Simulation summary

amorphous In-Ga-O with In:Ga = 3:1, In atom (neighbours O at 2.11, 2.14, 2.20 and 2.53 Å; nearest metal In at 3.30 Å; 2.01 Å from the defect) with the most spin in its sphere at an O vacancy holding one H (charge 0; as H on metal; the missing O was bonded to 2 In and 1 Ga; nearest metals In at 2.0 Å, Ga at 2.2 Å, Ga at 2.9 Å, In at 3.3 Å and In at 3.6 Å)
functional: r2SCAN
remark: not checked against measurements; a learned potential made the glass; it may ionize in a larger cell; this method's Ga and In couplings were 30 to 70% too small in two measured radicals; the isotropic part lacks core polarization; this form is never the stable one in HSE06
isotropic ¹¹⁵In hyperfine coupling: 6367 MHz
principal ¹¹⁵In hyperfine value (smallest in size): 6303 MHz
principal ¹¹⁵In hyperfine value (middle in size): 6310 MHz
principal ¹¹⁵In hyperfine value (largest in size): 6487 MHz

low-density amorphous structure of InGaZnO4 at 4.75 grams per cubic centimetre, In atom (neighbours O at 2.11, 2.21, 2.23, 2.24 and 2.26 Å; nearest metal Zn at 2.96 Å; 1.99 Å from the defect) at an O vacancy holding one H (charge 0; as H on metal; the missing O was bonded to 3 In; nearest metals In at 1.8 Å, In at 2.0 Å, In at 2.2 Å, Zn at 3.1 Å and Zn at 3.3 Å)
functional: LAK on r2SCAN geometries
remark: not checked against measurements; a learned potential made the glass; it may ionize in a larger cell; the isotropic part lacks core polarization; this form is never the stable one in HSE06
isotropic ¹¹⁵In hyperfine coupling: 1464 MHz
principal ¹¹⁵In hyperfine value (smallest in size): 1411 MHz
principal ¹¹⁵In hyperfine value (middle in size): 1416 MHz
principal ¹¹⁵In hyperfine value (largest in size): 1564 MHz

amorphous In-Zn oxide (In:Zn = 2:1), In atom (neighbours O at 2.08, 2.12, 2.13, 2.19 and 2.28 Å; nearest metal In at 3.29 Å; 4.27 Å from the defect) at an O vacancy with one H 2.6 Å away (charge 0; as H on metal; the missing O was bonded to 3 In and 1 Zn; the metals nearest to the vacant site are In at 1.8 Å, Zn at 1.9 Å, In at 2.2 Å, In at 2.7 Å and In at 3.4 Å)
functional: HSE06 on r2SCAN geometries
remark: not checked against measurements; a learned potential made the glass; the structure isn't a minimum in HSE06; it may ionize in a larger cell; this method's Ga and In couplings were 30 to 70% too small in two measured radicals; the isotropic part lacks core polarization; this form is never the stable one in HSE06
isotropic ¹¹⁵In hyperfine coupling: 93.0 MHz
principal ¹¹⁵In hyperfine value (smallest in size): 91.0 MHz
principal ¹¹⁵In hyperfine value (middle in size): 92.0 MHz
principal ¹¹⁵In hyperfine value (largest in size): 96.0 MHz

amorphous In-Ga-Zn-O (In:Ga:Zn = 2:1:2), In atom (neighbours O at 2.03, 2.13, 2.19 and 2.22 Å; H at 1.84 Å; nearest metal Zn at 3.12 Å; 1.84 Å from the defect) at an O vacancy holding one H (charge 0; as H on metal; the missing O was bonded to 2 In and 1 Zn; nearest metals Zn at 1.8 Å, In at 2.2 Å, In at 2.3 Å, Zn at 2.9 Å and Ga at 3.5 Å)
functional: HSE06 on r2SCAN geometries
remark: not checked against measurements; a learned potential made the glass; it may ionize in a larger cell; this method's Ga and In couplings were 30 to 70% too small in two measured radicals; the isotropic part lacks core polarization; this form is never the stable one in HSE06
isotropic ¹¹⁵In hyperfine coupling: 774 MHz
principal ¹¹⁵In hyperfine value (smallest in size): 750 MHz
principal ¹¹⁵In hyperfine value (middle in size): 751 MHz
principal ¹¹⁵In hyperfine value (largest in size): 821 MHz

amorphous In-Ga-Zn-O (In:Ga:Zn = 1:1:2), In atom (neighbours O at 2.11, 2.12, 2.16 and 2.21 Å; H at 1.92 Å; nearest metal Zn at 2.99 Å; 1.92 Å from the defect) at an O vacancy holding one H (charge 0; as H on metal; the missing O was bonded to 1 In, 1 Ga and 1 Zn; nearest metals In at 2.0 Å, Zn at 2.2 Å, Ga at 2.4 Å, Zn at 3.1 Å and Zn at 3.2 Å)
functional: LAK on r2SCAN geometries
remark: not checked against measurements; a learned potential made the glass; it may ionize in a larger cell; the isotropic part lacks core polarization; this form is never the stable one in HSE06
isotropic ¹¹⁵In hyperfine coupling: 1583 MHz
principal ¹¹⁵In hyperfine value (smallest in size): 1549 MHz
principal ¹¹⁵In hyperfine value (middle in size): 1550 MHz
principal ¹¹⁵In hyperfine value (largest in size): 1651 MHz

amorphous In-Ga oxide (In:Ga = 1:2), In atom (neighbours O at 2.09, 2.14, 2.14, 2.17 and 2.26 Å; nearest metal Ga at 3.07 Å; 6.3 Å from the defect) at an O vacancy holding one H (charge 0; as H on metal; the missing O was bonded to 2 In and 2 Ga; nearest metals Ga at 1.8 Å, In at 2.0 Å, In at 2.3 Å, Ga at 2.5 Å and Ga at 3.7 Å)
functional: LAK on r2SCAN geometries
remark: not checked against measurements; a learned potential made the glass; it may ionize in a larger cell; the isotropic part lacks core polarization; this form is never the stable one in HSE06
isotropic ¹¹⁵In hyperfine coupling: 43.6 MHz
principal ¹¹⁵In hyperfine value (smallest in size): 42.7 MHz
principal ¹¹⁵In hyperfine value (middle in size): 43.3 MHz
principal ¹¹⁵In hyperfine value (largest in size): 44.9 MHz

amorphous In-Ga-Zn oxide (In:Ga:Zn = 2:1:1), In atom (neighbours O at 2.09, 2.11, 2.16 and 2.28 Å; nearest metal Ga at 2.81 Å; 3.17 Å from the defect) with the most spin in its sphere at an O vacancy (charge +1; the missing O was bonded to 2 In, 1 Ga and 1 Zn; nearest metals Ga at 2.2 Å, Zn at 2.2 Å, In at 2.4 Å, In at 2.7 Å and In at 3.2 Å)
functional: r2SCAN
remark: not checked against measurements; a learned potential made the glass; this method's Ga and In couplings were 30 to 70% too small in two measured radicals; the isotropic part lacks core polarization; this form is never the stable one in HSE06
isotropic ¹¹⁵In hyperfine coupling: 3779 MHz
principal ¹¹⁵In hyperfine value (smallest in size): 3701 MHz
principal ¹¹⁵In hyperfine value (middle in size): 3706 MHz
principal ¹¹⁵In hyperfine value (largest in size): 3928 MHz

amorphous In-Ga-Zn oxide (In:Ga:Zn = 4:1:1), In atom (neighbours O at 2.12, 2.14, 2.18, 2.21 and 2.25 Å; nearest metal In at 3.27 Å; 4.9 Å from the defect) at an O vacancy (charge +1; the missing O was bonded to 2 In, 1 Ga and 1 Zn; nearest metals Zn at 1.9 Å, Ga at 2.0 Å, In at 2.5 Å, In at 2.7 Å and Ga at 3.2 Å)
functional: r2SCAN
remark: not checked against measurements; a learned potential made the glass; the structure isn't a minimum in HSE06; this method's Ga and In couplings were 30 to 70% too small in two measured radicals; the isotropic part lacks core polarization; this form is never the stable one in HSE06
isotropic ¹¹⁵In hyperfine coupling: 42.3 MHz
principal ¹¹⁵In hyperfine value (smallest in size): 40.2 MHz
principal ¹¹⁵In hyperfine value (middle in size): 40.3 MHz
principal ¹¹⁵In hyperfine value (largest in size): 46.5 MHz

amorphous In-Ga-Zn-O (In:Ga:Zn = 5:1:6), In atom (neighbours O at 2.10, 2.15, 2.16, 2.19 and 2.20 Å; nearest metal Zn at 2.99 Å; 2.3 Å from the defect) at an O vacancy with one H 3.5 Å away (charge 0; as H on metal; the missing O was bonded to 3 In; the metals nearest to the vacant site are In at 2.0 Å, In at 2.3 Å, In at 2.5 Å, In at 2.8 Å and Zn at 3.4 Å)
functional: LAK on r2SCAN geometries
remark: not checked against measurements; a learned potential made the glass; it may ionize in a larger cell; the isotropic part lacks core polarization; this form is never the stable one in HSE06
isotropic ¹¹⁵In hyperfine coupling: 48.0 MHz
principal ¹¹⁵In hyperfine value (smallest in size): 38.0 MHz
principal ¹¹⁵In hyperfine value (middle in size): 39.0 MHz
principal ¹¹⁵In hyperfine value (largest in size): 66.0 MHz

amorphous In-Ga-Zn-O (In:Ga:Zn = 3:2:1), In atom (neighbours O at 2.05, 2.10, 2.12, 2.14 and 2.19 Å; nearest metal Ga at 3.09 Å; 3.77 Å from the defect) at an O vacancy holding one H (charge 0; as H on metal; the missing O was bonded to 1 In, 1 Ga and 2 Zn; nearest metals Zn at 1.9 Å, Ga at 1.9 Å, Zn at 2.4 Å, In at 2.4 Å and Ga at 2.6 Å)
functional: r2SCAN
remark: not checked against measurements; a learned potential made the glass; this method's Ga and In couplings were 30 to 70% too small in two measured radicals; the isotropic part lacks core polarization; this form is never the stable one in HSE06
isotropic ¹¹⁵In hyperfine coupling: 36.6 MHz
principal ¹¹⁵In hyperfine value (smallest in size): 34.6 MHz
principal ¹¹⁵In hyperfine value (middle in size): 34.7 MHz
principal ¹¹⁵In hyperfine value (largest in size): 40.6 MHz

amorphous In-Zn-O with In:Zn = 5:1, In atom (neighbours O at 2.06, 2.09, 2.13, 2.15 and 2.42 Å; nearest metal In at 3.15 Å; 2.48 Å from the defect) at an O vacancy with one H 3.6 Å away (charge 0; as H on metal; the missing O was bonded to 4 In; the metals nearest to the vacant site are In at 2.0 Å, In at 2.2 Å, In at 2.4 Å, In at 2.5 Å and In at 3.5 Å)
functional: r2SCAN
remark: not checked against measurements; a learned potential made the glass; it may ionize in a larger cell; this method's Ga and In couplings were 30 to 70% too small in two measured radicals; the isotropic part lacks core polarization; this form is never the stable one in HSE06
isotropic ¹¹⁵In hyperfine coupling: 200 MHz
principal ¹¹⁵In hyperfine value (smallest in size): 198 MHz
principal ¹¹⁵In hyperfine value (middle in size): 199 MHz
principal ¹¹⁵In hyperfine value (largest in size): 204 MHz

amorphous In-Ga-Zn-O (In:Ga:Zn = 4:2:3), In atom (neighbours O at 2.02, 2.15, 2.15, 2.23 and 2.37 Å; nearest metal Zn at 2.96 Å; 2.27 Å from the defect) at an O vacancy with one H 3.5 Å away (charge 0; as H on metal; the missing O was bonded to 1 In, 1 Ga and 2 Zn; the metals nearest to the vacant site are In at 1.7 Å, In at 2.2 Å, In at 2.3 Å, Zn at 2.9 Å and Ga at 3.4 Å)
functional: HSE06 on r2SCAN geometries
remark: not checked against measurements; a learned potential made the glass; this method's Ga and In couplings were 30 to 70% too small in two measured radicals; the isotropic part lacks core polarization; this form is never the stable one in HSE06
isotropic ¹¹⁵In hyperfine coupling: 587 MHz
principal ¹¹⁵In hyperfine value (smallest in size): 549 MHz
principal ¹¹⁵In hyperfine value (middle in size): 550 MHz
principal ¹¹⁵In hyperfine value (largest in size): 664 MHz

amorphous In-Ga-Zn-O (In:Ga:Zn = 3:1:2), In atom (neighbours O at 2.14, 2.17, 2.18, 2.24 and 2.27 Å; H at 1.93 Å; nearest metal Zn at 3.19 Å; 1.93 Å from the defect) at an O vacancy with one H 2.2 Å away (charge 0; as H on metal; the missing O was bonded to 2 In and 1 Ga; the metals nearest to the vacant site are Ga at 1.7 Å, In at 2.0 Å, In at 2.4 Å, Ga at 3.4 Å and Zn at 3.5 Å)
functional: HSE06 on r2SCAN geometries
remark: not checked against measurements; a learned potential made the glass; this method's Ga and In couplings were 30 to 70% too small in two measured radicals; the isotropic part lacks core polarization; this form is never the stable one in HSE06
isotropic ¹¹⁵In hyperfine coupling: 262 MHz
principal ¹¹⁵In hyperfine value (smallest in size): 244 MHz
principal ¹¹⁵In hyperfine value (middle in size): 246 MHz
principal ¹¹⁵In hyperfine value (largest in size): 294 MHz

amorphous In-Ga-O with In:Ga = 2:1, In atom (neighbours O at 2.06, 2.25, 2.27, 2.43 and 2.48 Å; H at 2.16 Å; nearest metal Ga at 2.99 Å; 1.9 Å from the defect) with the most spin in its sphere at an O vacancy with one H 2.7 Å away (charge 0; as H on metal; the missing O was bonded to 2 In and 2 Ga; the metals nearest to the vacant site are In at 1.9 Å, Ga at 2.1 Å, In at 2.2 Å, Ga at 2.5 Å and Ga at 3.6 Å)
functional: HSE06 on r2SCAN geometries
remark: not checked against measurements; a learned potential made the glass; this method's Ga and In couplings were 30 to 70% too small in two measured radicals; the isotropic part lacks core polarization; this form is never the stable one in HSE06
isotropic ¹¹⁵In hyperfine coupling: 3270 MHz
principal ¹¹⁵In hyperfine value (smallest in size): 3199 MHz
principal ¹¹⁵In hyperfine value (middle in size): 3203 MHz
principal ¹¹⁵In hyperfine value (largest in size): 3410 MHz

amorphous In-Ga-Zn oxide (In:Ga:Zn = 1:4:1), In atom (neighbours O at 2.04, 2.07, 2.08 and 2.08 Å; nearest metal Ga at 3.37 Å; 4.01 Å from the defect) at an O vacancy with one H 2.2 Å away (charge 0; as H on metal; the missing O was bonded to 3 Ga; the metals nearest to the vacant site are Ga at 1.6 Å, Ga at 1.7 Å, Ga at 2.4 Å, Ga at 3.7 Å and Ga at 3.7 Å)
functional: LAK on r2SCAN geometries
remark: not checked against measurements; a learned potential made the glass; the isotropic part lacks core polarization; this form is never the stable one in HSE06
isotropic ¹¹⁵In hyperfine coupling: 10.0 MHz
principal ¹¹⁵In hyperfine value (smallest in size): 9.8 MHz
principal ¹¹⁵In hyperfine value (middle in size): 10.0 MHz
principal ¹¹⁵In hyperfine value (largest in size): 10.3 MHz

amorphous In-Ga-Zn-O (In:Ga:Zn = 3:1:1), In atom (neighbours O at 2.09, 2.09, 2.10, 2.16 and 2.21 Å; nearest metal Zn at 3.09 Å; 4.26 Å from the defect) at an O vacancy with one H 3.0 Å away (charge 0; as H on metal; the missing O was bonded to 2 In, 1 Ga and 1 Zn; the metals nearest to the vacant site are In at 2.0 Å, In at 2.1 Å, In at 2.5 Å, Zn at 2.6 Å and Ga at 3.2 Å)
functional: r2SCAN
remark: not checked against measurements; a learned potential made the glass; this method's Ga and In couplings were 30 to 70% too small in two measured radicals; the isotropic part lacks core polarization; this form is never the stable one in HSE06
isotropic ¹¹⁵In hyperfine coupling: 42.5 MHz
principal ¹¹⁵In hyperfine value (smallest in size): 40.9 MHz
principal ¹¹⁵In hyperfine value (middle in size): 41.2 MHz
principal ¹¹⁵In hyperfine value (largest in size): 45.4 MHz